Simulation summary

MoI₂(ads) on N-precovered Mo(110) with an N areal density of 10.7 × 10^14 cm⁻², surface cell area 1.12 nm² by r2SCAN+rVV10//rev-vdW-DF2 (remark: the same calculation in rev-vdW-DF2 missed its lab check on clean surfaces; the surface itself rearranges; a bond is so stretched that an adsorbate may be little more than its pieces; an adsorbed state may be short-lived; the layer has a lower arrangement that the search missed) → change in E_ads with respect to the pristine surface (positive = less strongly bound) 0.88 eV
MoO₂Cl₂ adsorbed on the silicon-terminated (112) face of tetragonal MoSi₂ already covered with 12.1 oxygen atoms per square nanometer, surface cell area 1.24 nm² by r2SCAN+rVV10//rev-vdW-DF2 (remark: the same calculation in rev-vdW-DF2 missed its lab check on clean surfaces; the surface itself rearranges; an adsorbed state may be short-lived; it may split as it lands; the layer has a lower arrangement that the search missed; may include a further rebuilding of the surface; it binds differently on the clean surface) → change in E_ads with respect to the pristine surface (positive = less strongly bound) 1.65 eV
adsorbed H atom on CO-precovered Rh(111), CO precoverage 5.7 × 10¹⁴ cm⁻², surface cell area 1.57 nm² by r2SCAN+rVV10//rev-vdW-DF2 (remark: the same calculation in rev-vdW-DF2 missed its lab check on clean surfaces; the slab's lower magnetic state isn't used; the clean surface's cell may differ in width) → change in E_ads with respect to the pristine surface (positive = less strongly bound) -0.05 eV
Al(CH3)3 adsorbed on Al/Ni-terminated NiAl(110) precovered with 0.6 iPr-amd per nm², 1.64 nm² cell, iPr-amd: N,N'-diisopropylacetamidinate by RPBE//rev-vdW-DF2 (remark: the same calculation in rev-vdW-DF2 missed its lab check on clean surfaces; the clean surface's cell may differ in width) → change in E_ads with respect to the pristine surface (positive = less strongly bound) 0.02 eV
AlH(CH₃) adsorbate on Al-terminated RuAl(100) bearing 16.7 O atoms nm⁻², surface cell area 1.07 nm² by rev-vdW-DF2 (remark: this method missed its lab check on clean surfaces; the surface itself rearranges; the layer rearranges into a lower form than its reference; an adsorbed state may be short-lived; it binds differently on the clean surface) → change in E_ads with respect to the pristine surface (positive = less strongly bound) -2.79 eV
NH₃ on Ru(0001) in the presence of preadsorbed Cp (1.9 × 10¹⁴ cm⁻²), surface cell area 1.59 nm² by RPBE//rev-vdW-DF2 (remark: the same calculation in rev-vdW-DF2 missed its lab check on clean surfaces; the clean surface's cell may differ in width) → change in E_ads with respect to the pristine surface (positive = less strongly bound) 0.44 eV
Ni(CH2CHCH2)Cp adsorbed on Ni/Si-terminated NiSi(111) precovered with 13.0 Si per nm², surface cell area 1.16 nm² by optB88-vdW//rev-vdW-DF2 (remark: the same calculation in rev-vdW-DF2 missed its lab check on clean surfaces; it binds differently on the clean surface) → change in E_ads with respect to the pristine surface (positive = less strongly bound) 1.28 eV
SiH₂Cl₂/C54-TiSi₂(111) (Si termination, N(CH₃)₂ precoverage 3.7 nm⁻²), surface cell area 1.36 nm² by optB88-vdW//rev-vdW-DF2 (remark: the same calculation in rev-vdW-DF2 missed its lab check on clean surfaces; an adsorbed state may be short-lived; it may split as it lands; it binds differently on the clean surface) → change in E_ads with respect to the pristine surface (positive = less strongly bound) -0.06 eV
acac adsorbed on Al-terminated θ-CuAl2(001) precovered with 10.9 O per nm², 1.83 nm² cell, acac: acetylacetonate by RPBE//rev-vdW-DF2 (remark: the same calculation in rev-vdW-DF2 missed its lab check on clean surfaces; the surface itself rearranges; the layer rearranges into a higher form than its reference, and a lower one may exist; an adsorbed state may be short-lived; the layer has a lower arrangement that the search missed; the clean surface's cell may differ in width) → change in E_ads with respect to the pristine surface (positive = less strongly bound) 0.17 eV
AlH3(N(CH3)3) adsorbed on Ir(111) precovered with 11.6 Al per nm², 1.03 nm² cell by rev-vdW-DF2 (remark: this method missed its lab check on clean surfaces; the surface itself rearranges; an adsorbed state may be short-lived; it may split as it lands; the search may have missed a lower arrangement of the layer) → change in E_ads with respect to the pristine surface (positive = less strongly bound) 3.10 eV
HCl adsorbed on (111)-oriented, Al/Sc-terminated Al₃Sc after prior adsorption of 8.6 Cl atoms per nm², surface cell area 1.16 nm² by r2SCAN+rVV10//rev-vdW-DF2 (remark: the same calculation in rev-vdW-DF2 missed its lab check on clean surfaces; an adsorbed state may be short-lived; it binds differently on the clean surface) → change in E_ads with respect to the pristine surface (positive = less strongly bound) 0.18 eV
HCl adsorbed on (100)-oriented, Co/Si-terminated CoSi after prior adsorption of 8.5 Cl atoms per nm², surface cell area 1.17 nm² by RPBE//rev-vdW-DF2 (remark: the same calculation in rev-vdW-DF2 missed its lab check on clean surfaces; the surface itself rearranges; it binds differently on the clean surface) → change in E_ads with respect to the pristine surface (positive = less strongly bound) 0.09 eV
Si₂Cl₆ adsorbate on Si-terminated CoSi₂(111) bearing 2.7 Co atoms nm⁻², surface cell area 1.12 nm² by RPBE//rev-vdW-DF2 (remark: the same calculation in rev-vdW-DF2 missed its lab check on clean surfaces; it binds differently on the clean surface) → change in E_ads with respect to the pristine surface (positive = less strongly bound) 0.01 eV